AlIn5P6 (Pm, No. 6), biaxially strained by +0.75% in the (010) plane by DFT (PBEsol) → hole eff. mass (directional harmonic avg.) 0.157 mₑ, strain energy 1.138 meV atom⁻¹, mean in-plane stress σ∥ (positive = tensile) 1.005 GPa
MgMnCu2N (P4/mmm) by DFT-LDA → DOS near EF (about ±0.4 eV) 0.428 states/eV per atom, largest local magnetic moment (spin contribution) 2.334 Bohr magnetons